DFT results

Crystal & Case & Functional & Remark & Overall free-energy barrier ΔG‡ (25 °C, largest climb from the reactants or any earlier minimum) [kJ mol⁻¹] & Base-10 logarithm of the per-bond Eyring rate in s⁻¹ at 25 °C and an etchant concentration of 1 mol L⁻¹ \\
\hline
HF-induced splitting of Y(OH)F(H₂O)-OY(OH)₂(H₂O) (Y₂O₃ model cluster) at its Y–O bond under aqueous conditions & 3 further explicit waters, etchant at 1 mol/L, a path on which the metal first binds the new group & ωB97M-V/C-PCM//B3LYP-D4 & this method missed its lab check; the metal has fewer neighbors than in many solids, so may react far more easily than its film; the metal may hold too few waters; ωB97M-V's barriers on metals are below measured ones; forms with a further bridge, which can be much lower, were left out & 49.1 & 4.2 \\